formula & space group & functional & result \\
\hline
AgSb2F12 & P-1 & vdW-DF2 & near-Fermi-level density of states (DOS, window half-width ≈ 0.4 eV) 0.296 states/eV per atom \\
Au$_{4}$Ni & I4/mmm, #139 & r²SCAN & crystallographic density D$_{x}$ 17.44 g/cm³; mean nearest-neighbour distance 2.741 angstrom; lattice constant a 2.938 angstrom; c-axis length 18.68 angstrom; average distance from the Ni site to its 12 nearest neighbors 2.733 angstrom \\
Mg$_{4}$ZrNbFe$_{2}$Rh$_{8}$ & I4/mmm, #139 & PET-OMat-S (machine-learned potential) & ΔH$_{f}$ -0.47 eV atom⁻¹ \\
trinickel silicide & Fm$\bar{3}$m, #225 & GGA-PBEsol & mean atomic volume 10.5 Å^3/atom \\